DFT results

Compound	Symmetry	Functional	Remark	Alloy formation enthalpy from the Cmcm parent compounds MgTi2O5 and MgSn2O5 [meV per atom]
MgTiSnO5	Cmc21	DFT (PBE)	doubtful: it includes the strain energy of another functional's geometry	29.62